Simulation summary

[DFT (r2SCAN)] Ca2NiTe4O10Cl2 (P-1): largest local spin magnetic moment μ_spin = 1.618 Bohr magnetons
[hybrid DFT (HSE06)] InLiSi2O6 pyroxene, (001) facet, 7.6 Å film: computed minimum direct band gap = 3.341 eV